Compound & Symmetry & System & Theory & Density of states within about 0.4 eV of the Fermi level [states/eV per atom] \\
\hline
MgCd2Sn2Se5 & Cm & neutral Sn vacancy (site 2 of 2), 30-atom cell & vdW-DF & 0.246 \\